First-principles data

| Formula | Space group | Case | Method | Remark | Result |
|---|---|---|---|---|---|
| Ba3LaTa2O9 | P-3m1 | - | r2SCAN-L | - | density of states N(E) averaged over approximately EF ± 0.4 eV 0.220 states/eV per atom |
| CaV₂O₅ | #11 | Br-on-O substitution (next to 3 V), 1-in-20 replacement | PBEsol | - | M_tot per cell 1 μB; max. atomic spin moment ms 0.855 μB |
| Mg2Zn3S4O | C2 | - | r2SCANh | - | mean atomic volume 18 Å³ per atom |
| Na₃BrI₂ | #71 | neutral Na vacancy defect (site 2 of 2), 30-atom supercell | r2SCAN+D3(BJ) | doubtful | M_tot per cell 0.500 μB; max. atomic spin moment ms 0.075 μB |
| KAg₃Cl₅F | #38 | - | r2SCAN | doubtful: the cell and its end members may not have kept one structure | energy relative to the composition-weighted average of KAg₃Cl₆ and KAg₃F₆ in their Cmmm forms 18.22 meV per atom |
| Rb₂KTlI₄ | #10 | neutral interstitial Tl, 32-atom supercell | DD-RSH-CAM | - | theoretical largest Eg near the Fermi energy 2.097 eV; theoretical electronic gap between occupied and empty levels 1.909 eV; M_tot per cell 1 μB; max. atomic spin moment ms 0.201 μB |
| rhombohedral barium metatitanate | #160 | Pd-on-Ti substitution, 1-in-9 replacement | r2SCAN | - | cell length a 5.672 Å; lattice parameter c 6.969 Å; mean dopant-site bond length (CN = 6) 2.037 Å; ΔV/V (per-atom volumes) -0.615 % |
| Hf₃TaS₂Se₆ | #10 | - | rVV10 | - | density of states N(E) averaged over approximately EF ± 0.4 eV 0.322 states/eV per atom |
| GeSbTe₃ | #160 | nanosheet, 3-layer | rVV10 | doubtful | electron work function 5.1 eV |
| Rb₂MnBr₄ | #139 | Sr-on-Rb substitution, 1-in-8 replacement | PBEsol | doubtful | M_tot per cell 0.059 μB; max. atomic spin moment ms 4.197 μB |
| Sc₃SeS₂(001) slab | #71 | 11.1 Å slab | HSE06 | doubtful: it includes the strain energy of another functional's geometry | γ_surf 1.2 J/m2 |
| MoPt₆Ni₅ | #65 | Ga-on-Pt substitution (next to 2 Mo, 6 Ni and 4 Pt), 1-in-18 replacement | PBEsol | - | substitutional energy -0.7 eV |
| SrYPb6 | Fm-3m | neutral Sr-on-Y antisite, 32-atom cell | PBEsol | - | density of states N(E) averaged over approximately EF ± 0.4 eV 0.428 states/eV per atom |
| CsRbK₂Na₄Se₄ | #107 | - | PET-OMat-S (machine-learned potential) | - | heat of formation -1.1 eV/atom |
| RhCu₄Al₅(110) slab | #83 | 18.6 Å slab | r2SCAN | - | density of states N(E) averaged over approximately EF ± 0.2 eV 0.267 states/eV per atom |
| Y5Te | P4/mmm | (110) surface, 5.4 Å film | PBEsol | - | density of states N(E) averaged over approximately EF ± 0.2 eV 1.524 states/eV per atom |